First-principles data

Task: estimate the r2SCAN with HSE06 band edges result for IrSi on 4H-SiC(000-1) (remark: this method failed its lab check).
Answer: n-type Schottky barrier 2.12 eV and p-type Schottky barrier 1.02 eV

Q: What does r2SCAN+rVV10 with HSE06 band edges give for a ZrIr3(111) [Pm-3m]/CdAs2(100) [I4_122] Schottky contact (remark: this method failed a lab check: a barrier's change between two metals on one substrate)?
A: The n-type Schottky barrier is 0.18 eV and the p-type Schottky barrier is 0.73 eV.

Q: What does r2SCAN with HSE06 band edges give for VSi2 on InAlP2(110) (remark: this method failed a lab check: a barrier's change between two contacts on one III–V crystal; this method failed a lab check: a barrier's change between two nitrides or other such compounds on Si or Ge)?
A: The n-type Schottky barrier is 1.00 eV and the p-type Schottky barrier is 1.23 eV.

Task: estimate the r2SCAN+rVV10 with HSE06 band edges result for monolayer MoSSe (S side down) on Sb(0001) (remark: this method failed a lab check: a barrier's change between two contacts, against spectra).
Answer: n-type Schottky barrier 0.166 eV and p-type Schottky barrier 1.781 eV